* AlN(0001):OH(0.75 ML)+H2O(0.25 ML) on top Al atoms, recoil ejection of H from the surface, outermost H coordinated to 1 O of the surface, kicked straight out along the normal, lateral cell area 1.00 nm², 0 K: r²SCAN bond length d_H–O to the substrate before the impulse 0.96 Å, pre-recoil Bader charge QB of the H that receives the kick 0.62 e, average QTAIM charge of the O atoms directly bonded to it before the impulse -1.45 e